DFT results

According to r²SCAN + dilute-defect thermodynamics, Al5Mo in R-3c (0.2 at.% Al-rich) (remark: this method missed its lab check on diffusion in compounds; uses lower magnetic states in which it wasn't relaxed) has an effective activation energy for diffusion along c via the Al antisite-vacancy pair at 300 °C (formation + migration) of 4.85 eV.
At the r²SCAN + dilute-defect thermodynamics level, CuAl in C2/m (0.2 at.% excess Cu, cell with β = 125°) (remark: this method missed its lab check on diffusion in compounds; a lower path may exist) shows an effective activation energy for diffusion along c via the Al antisite-vacancy pair at 300 °C (formation + migration) of 2.98 eV and an effective activation energy for diffusion along c via the Cu antisite-vacancy pair at 300 °C (formation + migration) of 2.27 eV.
At the PBEsol + dilute-defect thermodynamics level, Cu3Al in Pmmn (0.2 at.% Al excess, a < b) (remark: the same calculation in r2SCAN missed its lab check on diffusion in compounds; a lower path may exist) shows an effective activation energy for diffusion along c via the Al antisite-vacancy pair at 300 °C (formation + migration) of 1.83 eV, an effective activation energy for diffusion along c via the Cu antisite-vacancy pair at 300 °C (formation + migration) of 3.49 eV and a Q_eff for c-axis diffusion via divacancies at 300 °C, E_f + E_m of 3.73 eV.